First-principles data

Crystal & System & Method & Remark & Shortest bond length Mg-O [Å] & Longest bond length Mg-O [Å] & Bond length Mg-C (to the adsorbate) [Å] \\
\hline
MgO(100) (clean surface) & surface Mg atom (bonded to 3 O, and to C of the adsorbate; 0.5 Å above the adsorbate-free surface's top heavy atom) beside the adsorbed product of the step AlMe3 → AlMe2* + Me*, at a coverage of 0.71/nm² & r2SCAN+rVV10 & the product may have lower forms & 2.09 & 2.21 & 2.16 \\